Computed values

r2SCAN predicts that Nb₁₀C₇ in C2/m has a volume of 13 Å³/atom. r2SCAN gives CuYLa₂O₅ in Pmmm a volume of 16 Å³/atom. r2SCAN gives NiMgLaN₃ in C2/m a volume of 16 Å³/atom. r2SCAN gives In₃La₂Li in Fmmm a volume of 28 Å³/atom. r2SCAN+U gives Fe₂Ni₂O₅ in C2/m a volume of 10 Å³/atom. r2SCAN gives CuIn3Si2 in Pbcm a volume of 22 Å³/atom. r2SCAN predicts that Ga₂N in P3m1 has a volume of 14 Å³/atom. r2SCAN+U gives W₂Os₃CsO₁₄ in R-3m a volume of 18 Å³/atom. r2SCAN gives ScGe₃N₅ in Pbca a volume of 13 Å³/atom. r2SCAN predicts that Sc2WO5 in Pmm2 has a volume of 13 Å³/atom. r2SCAN predicts that SrBa₂Ge₂ in Pm (spin polarization neglected) has a volume of 35 Å³/atom. r2SCAN+rVV10 predicts that Bi₂O₅S in P-1 has a volume of 14 Å³/atom. r2SCAN gives SnSi₅ in P2₁/m a volume of 22 Å³/atom. r2SCAN+rVV10 predicts that MgSbTe in Pm has a volume of 33 Å³/atom. r2SCAN predicts that Nb2CN in R-3m has a volume of 11 Å³/atom. r2SCAN+rVV10 gives CrGaGeS₅ in P-1 a volume of 21 Å³/atom.